Calculated properties

An O atom (bonded to 2 Ga and 1 Zn; 3.65 Å from the defect) at an O vacancy holding two H (charge +2; as one H on metal and a hydroxyl; the missing O was bonded to 2 Ga and 1 Zn; nearest metals Ga at 1.7 Å, Ga at 1.9 Å, In at 4.0 Å, Ga at 4.0 Å and Zn at 4.2 Å) in a-InGaZnO4 at a low density of 5.24 g/cm³ was studied in r2SCAN (remark: not checked against measurements; a learned potential made the glass; without the cell's charged background, about 0.2 eV higher per unit of positive charge; with the core hole its sign may differ), where its initial-state O 1s binding-energy shift (relative to its element's mean in the defect-free film) equals 0.24 eV and its initial-state O 1s binding-energy shift (relative to the same atom without the defect) equals 0.08 eV.
An O atom (bonded to 2 Ga and 1 Zn; 3.56 Å from the defect) at an O vacancy holding one H (charge -1; as H on metal; the missing O was bonded to 3 Ga; nearest metals Ga at 1.3 Å, Ga at 2.0 Å, Ga at 2.4 Å, Ga at 3.0 Å and Ga at 3.5 Å) in amorphous Ga-Zn oxide (Ga:Zn = 5:1) was studied in r2SCAN (remark: not checked against measurements; a learned potential made the glass; metals trap two of the electrons, and in HSE06 such forms are almost never as stable as charge +1; without the cell's charged background, about 0.2 eV higher per unit of positive charge; with the core hole its sign may differ), where its initial-state O 1s binding-energy shift (relative to its element's mean in the defect-free film) equals -0.30 eV and its initial-state O 1s binding-energy shift (relative to the same atom without the defect) equals -0.35 eV.
Within r2SCAN, an O atom (bonded to 2 Ga and 1 Zn; 2.71 Å from the defect) at interstitial H (charge -1; as H on metal; nearest metals In at 1.7 Å, Ga at 2.5 Å, Ga at 2.6 Å, Ga at 3.3 Å and Ga at 3.3 Å) in a-InGaZnO (In:Ga:Zn = 2:2:1) (remark: not checked against measurements; a learned potential made the glass; the structure isn't a minimum in HSE06; usually not the lowest form at this charge; without the cell's charged background, about 0.2 eV higher per unit of positive charge; with the core hole its sign may differ) is found to have an initial-state O 1s binding-energy shift (relative to its element's mean in the defect-free film) of 0.10 eV and an initial-state O 1s binding-energy shift (relative to the same atom without the defect) of -0.06 eV.
Within r2SCAN, an O atom (bonded to 1 In and 2 Ga; 2.90 Å from the defect) at interstitial H (charge +1; as a hydroxyl; nearest metals In at 2.6 Å, Ga at 2.8 Å, In at 2.8 Å, Ga at 3.0 Å and Ga at 3.0 Å) in amorphous In-Ga mixed oxide with a molar In-to-Ga ratio of 1:1 (remark: not checked against measurements; a learned potential made the glass; without the cell's charged background, about 0.2 eV higher per unit of positive charge; with the core hole its sign may differ) is found to have an initial-state O 1s binding-energy shift (relative to its element's mean in the defect-free film) of 0.34 eV and an initial-state O 1s binding-energy shift (relative to the same atom without the defect) of 0.04 eV.
Within r2SCAN, an O atom (bonded to 3 In; 3.03 Å from the defect) at an O vacancy holding one H (charge +1; as H on metal; the missing O was bonded to 3 In and 1 Ga; nearest metals In at 2.0 Å, Ga at 2.0 Å, In at 2.7 Å, In at 3.3 Å and Ga at 3.6 Å) in a-InGaZnO (In:Ga:Zn = 2:1:1) (remark: not checked against measurements; a learned potential made the glass; without the cell's charged background, about 0.2 eV higher per unit of positive charge; with the core hole its sign may differ) is found to have an initial-state O 1s binding-energy shift (relative to its element's mean in the defect-free film) of -0.27 eV and an initial-state O 1s binding-energy shift (relative to the same atom without the defect) of 0.25 eV.
An O atom (bonded to 1 In, 1 Ga and 1 Zn; 3.35 Å from the defect) at an O vacancy holding two H (charge +2; as one H on metal and a hydroxyl; the missing O was bonded to 1 In and 3 Zn; nearest metals Zn at 2.0 Å, Zn at 2.0 Å, In at 2.1 Å, Zn at 2.4 Å and Zn at 3.6 Å) in amorphous In-Ga-Zn oxide (In:Ga:Zn = 1:1:2) was studied in r2SCAN (remark: not checked against measurements; a learned potential made the glass; without the cell's charged background, about 0.2 eV higher per unit of positive charge; with the core hole its sign may differ), where its initial-state O 1s binding-energy shift (relative to its element's mean in the defect-free film) equals -0.19 eV and its initial-state O 1s binding-energy shift (relative to the same atom without the defect) equals 0.25 eV.
An O atom (bonded to 2 In and 1 Ga; 2.83 Å from the defect) at an O vacancy holding one H (charge -1; as H on metal; the missing O was bonded to 3 In; nearest metals In at 2.1 Å, In at 2.2 Å, In at 2.3 Å, In at 2.6 Å and In at 3.6 Å) in a-InGaZnO (In:Ga:Zn = 10:1:1) was studied in r2SCAN (remark: not checked against measurements; a learned potential made the glass; it may ionize in a larger cell; metals trap two of the electrons, and in HSE06 such forms are almost never as stable as charge +1; without the cell's charged background, about 0.2 eV higher per unit of positive charge; with the core hole its sign may differ), where its initial-state O 1s binding-energy shift (relative to its element's mean in the defect-free film) equals 0.38 eV and its initial-state O 1s binding-energy shift (relative to the same atom without the defect) equals 0.23 eV.
Within r2SCAN, an O atom (neighbours Ga at 1.89 Å (which has 5 O), Zn at 1.97 Å (4 O), In at 2.02 Å (4 O); 3.06 Å from the defect) at an O vacancy holding two H (charge 0; as two H on metals; the missing O was bonded to 2 In, 1 Ga and 1 Zn; nearest metals In at 1.6 Å, Ga at 1.8 Å, Zn at 2.7 Å, In at 3.3 Å and Ga at 3.8 Å) in a-InGaZnO (In:Ga:Zn = 1:3:2) (remark: not checked against measurements; a learned potential made the glass; the structure isn't a minimum in HSE06; includes a lasting rearrangement of the glass; with the core hole its sign may differ) is found to have an initial-state O 1s binding-energy shift (relative to its element's mean in the defect-free film) of -0.41 eV and an initial-state O 1s binding-energy shift (relative to the same atom without the defect) of -0.67 eV.